First-principles data

## Si(110) surface with each topmost Si atom bonded to one F atom, etch step (*Si)(*SiF)SiF2 + HF(g) → (*SiF)SiF3 + *SiH (HF breaking the Si-Si back bond; once the site has reacted with 1 F2), 1.25 nm² cell
HSE06-D3(BJ)//r2SCAN+rVV10 with a ωB97M-V cluster correction results
remark: not checked against measurements
adsorption energy before reaction (negative if bound): -0.27 eV
reaction energy (from the separated reactants to the product): -2.04 eV

## alpha-aluminum trifluoride [R-3c], Cl interstitial (Cl_{i})
DD-RSH-CAM results
remark: the guest may have taken a host atom's site
distance from the Cl atom to its nearest neighbour, F (charge +3): 1.54 Å
distance from the Cl atom to its nearest neighbour, Al (charge -1): 2.17 Å

## one Na atom on suspended graphene bearing a triple-vacancy defect
rev-vdW-DF2 on r2SCAN+rVV10 geometries results
remark: not checked against measurements
barrier to pass through the sheet from where it lands: 2.13 eV

## encounter complex for gas-phase conversion of IrF6 and SiH2Cl2 into IrClF5 and SiH2ClF by ligand exchange, quartet
r2SCAN-D4//ωB97X-D3(BJ) results
remark: not checked against measurements; strong spin-orbit coupling is left out
enthalpy at 298 K relative to the separated reactants: 85.7 kJ/mol

## homogeneous gas reaction in which TiBr4 and Si2H6 swap ligands to yield TiHBr3 and SiH3SiH2Br
r2SCAN-D4//ωB97X-D3(BJ) results
remark: not checked against measurements
reaction enthalpy at 298 K: 103.9 kJ/mol

## heavily bismuth-doped Si3Ge (P-4m2) with 12.5% germanium-site substitution (1.5×10²¹ cm⁻³), ordered alloy, periodic array of neutral dopants, at the undoped r2SCAN lattice, no spin-orbit coupling
LAK on r2SCAN geometries results
remark: not checked against measurements
shift of the valence band edge on doping (aligned at the host's cores): -0.038 eV
spectral weight kept by the valence band edge: 98 %
share of the valence band edge on Bi: 6.1 %
shift of the conduction band edge on doping (aligned at the host's cores): -0.401 eV
spectral weight kept by the conduction band edge: 80 %
share of the conduction band edge on Bi: 13 %

## elementary step COH* → OH* + C* on Al3Ta(110) with Al termination
RPBE//rev-vdW-DF2 results
activation barrier from the adsorbed reactant: 0.52 eV

## solid-state Nb2Cl10, molecular crystal, space group C2/m, 3 formula units per primitive cell
PBE0-D4//rev-vdW-DF2 results
remark: the same calculation in rev-vdW-DF2 missed its lab check on differences between like compounds; melting and decomposition are ignored
log10 of the vapor pressure in Pa (0 °C): 1.3
log10 of the vapor pressure in Pa (25 °C): 2.5
log10 of the vapor pressure in Pa (50 °C): 3.4
log10 of the vapor pressure in Pa (100 °C): 4.9
sublimation temperature at a vapor pressure of 1 Torr: 290 K

## non-crystalline In–Ga–Zn oxide with [In]:[Ga]:[Zn] = 3:1:2, O atom (bonded to 2 In and 1 Ga; 3.23 Å from the defect) at an O vacancy (charge +2; the missing O was bonded to 2 In and 1 Zn; nearest metals Zn at 2.0 Å, In at 2.3 Å, In at 2.6 Å, Ga at 3.2 Å and Zn at 3.3 Å)
DFT-r2SCAN results
remark: such values missed their lab check; a learned potential made the glass
quadrupole coupling C_Q of ¹⁷O: 5.59 MHz
field-gradient asymmetry η: 0.28

## bare Ir(111) surface, N atom (bonded to 2 C and Si, and to Ir of the surface; one of 2 alike) of intact adsorbed SiMe2(NMe2)2, coverage 0.98 per nm²
PBEsol ΔSCF on r2SCAN+rVV10 geometries results
remark: not checked against measurements
core-level N 1s binding-energy shift (relative to N bonded to 2 C and Si in gaseous SiMe2(NMe2)2, after adding the adsorbate-free surface's work function): 1.53 eV

## amorphous InGaZnO4 of low density (5.53 g/cm³), O atom (bonded to 2 Ga and 1 Zn; 2.89 Å from the defect) at interstitial H (charge -1; as H on metal; nearest metals Ga at 1.5 Å, Ga at 2.5 Å, Ga at 2.6 Å, Zn at 3.2 Å and Ga at 3.4 Å)
DFT-r2SCAN results
remark: such values missed their lab check; a learned potential made the glass; usually not the lowest form at this charge; includes a lasting rearrangement of the glass
quadrupole coupling C_Q of ¹⁷O: 6.18 MHz
field-gradient asymmetry η: 0.30

## monoclinic zirconium oxide [P21/c], Sn interstitial (Sn_{i}), in the lowest form on its migration path
DFT-PBEsol results
remark: not checked against measurements
lowest principal value of the elastic dipole (positive if it expands the crystal) (charge +4, Fermi level at the valence band top): 3.0 eV
middle principal value of the elastic dipole (positive if it expands the crystal) (charge +4, Fermi level at the valence band top): 18.5 eV
highest principal value of the elastic dipole (positive if it expands the crystal) (charge +4, Fermi level at the valence band top): 32.7 eV